Calculations on an In atom (bonded to 5 O; 3.47 Å from the defect) at an O vacancy (charge 0; the missing O was bonded to 2 Ga and 1 Zn; nearest metals Ga at 1.1 Å, Zn at 2.1 Å, Ga at 2.8 Å, Ga at 3.0 Å and Ga at 3.2 Å) in amorphous-phase InGaZnO<sub>4</sub> with LAK on r2SCAN geometries (remark: such values missed their lab check, which had only other elements; a learned potential made the glass) yield a QCC C_Q for In-115 of -140 MHz.